Computed values

r2SCAN meta-GGA predicts that Zn2SnO4 (P4122) with Mo on 12.5% of the Sn sites (1.5×10²¹ cm⁻³) (periodic array of neutral dopants, at the undoped r2SCAN lattice, no spin-orbit coupling) (remark: not checked against measurements) has a share of the conduction band edge on Mo of 1.6 % and a spin splitting of the conduction band edge (minority minus majority) of 0.017 eV.